rVV10 gives trigonal HfZrTiSe6 (#149) (at 0.5 GPa) (remark: without LO-TO splitting) a highest phonon wavenumber at q = 0 (without LO–TO splitting) of 242 1/cm.
PBEsol gives orthorhombic Ca2MgRu2 (#71) (remark: without LO-TO splitting) a highest phonon wavenumber at q = 0 (without LO–TO splitting) of 332 1/cm.
r²SCAN predicts that hexagonal Ca3SeC3 (#187) (-2.25% uniaxial strain along [0001]) (remark: without LO-TO splitting) has a highest phonon wavenumber at q = 0 (without LO–TO splitting) of 1745 1/cm.
r²SCAN gives tetragonal Hg2SnGeP4 (#82) (on the lattice of Hg2SnGeAs4) (remark: without LO-TO splitting) a highest phonon wavenumber at q = 0 (without LO–TO splitting) of 304 1/cm.